Simulation summary

the study of a defect (r2SCAN, against HSE06's band edges) run on Cu2HgGeSe2S2 (C2), Zn interstitial defect finished: defect's formation energy in mid-gap, under the growth that favours it = 1.80 eV, interstitial's formation energy in mid-gap, from its element = 0.57 eV
the study of a defect (r2SCAN, against HSE06's band edges, with one trapped carrier's self-interaction removed) run on ZnBe2Se3 (Cc), Cu substituting for Be finished: defect's formation energy in mid-gap, under the growth that favours it = -0.15 eV
the study of a defect (r2SCAN+rVV10, against HSE06's band edges) run on Sc2GeSe4 (Fd-3m), Y on Sc's site finished: defect's formation energy in mid-gap, under the growth that favours it = 0.08 eV
the study of a defect (r2SCAN, against HSE06's band edges) run on Ag3SbS4 (Pmn21), Bi substituting for S finished: defect's formation energy in mid-gap, under the growth that favours it = 2.17 eV
the study of a defect (r2SCAN+rVV10, against HSE06's band edges) run on In2AsP (P-4m2), interstitial Na finished: defect's formation energy in mid-gap, under the growth that favours it = 0.35 eV, interstitial's formation energy in mid-gap, from its element = -0.35 eV
the study of a defect (r2SCAN, against HSE06's band edges) run on orthorhombic lead(II) zirconate, S interstitial defect finished: defect's formation energy in mid-gap, under the growth that favours it = 3.64 eV, interstitial's formation energy in mid-gap, from its element = 2.69 eV
the study of a defect (r2SCAN, against HSE06's band edges) run on BiNbO4 (Pnna), Na on Bi's site finished: defect's formation energy in mid-gap, under the growth that favours it = 1.05 eV
the study of a defect (r2SCAN+rVV10, against HSE06's band edges) run on stannite Cu2ZnSiTe4, Mn interstitial defect finished: defect's formation energy in mid-gap, under the growth that favours it = 1.94 eV, interstitial's formation energy in mid-gap, from its element = 0.94 eV
the study of a defect (r2SCAN, against HSE06's band edges) run on In4GeS4 (Pa-3), Cd interstitial defect finished: defect's formation energy in mid-gap, under the growth that favours it = 0.22 eV, interstitial's formation energy in mid-gap, from its element = 0.05 eV
the study of a defect (r2SCAN, against HSE06's band edges) run on Cu2HgGeTeS3 (Cm), Ni substituting for Cu finished: defect's formation energy in mid-gap, under the growth that favours it = 0.53 eV
the study of a defect (r2SCAN, against HSE06's band edges) run on CuBe2GaS4 (I-42m), As substituting for S finished: defect's formation energy in mid-gap, under the growth that favours it = 1.07 eV
the study of a defect (r2SCAN, against HSE06's band edges) run on Cu2ZnSiTe2Se2 (C2), Sc substituting for Si finished: defect's formation energy in mid-gap, under the growth that favours it = 1.17 eV